Simulation summary

BaOsF6 (R-3m), (11-20) surface, 11.3 Å film
functional: DFT-r2SCAN
calculated band gap: 0.22 eV

cubic AgLuCs2F6 (Fm-3m)
functional: SevenNet-0 (machine-learned potential)
volume: 20.1 Å³ per atom

monoclinic Al2Cu3Au2 (C2/m)
functional: DFT-PBEsol
volume: 13.9 Å³ per atom

ZnO2 (Pa-3), P substituting for O, 1 in 32
functional: DFT-PBEsol
net spin moment of the cell: 1 μB
largest spin moment on one atom: 0.100 μB